## O–Si(IV)–O migration pathway of silicon at the interface between (110) silicon and SiO2 at a strain of +3.2% (model C, around site 8, 133° and 130° Si–O–Si angles)
HSE06 results
defect formation energy E_form, taking the atom in crystalline silicon as the reference: 4.35 eV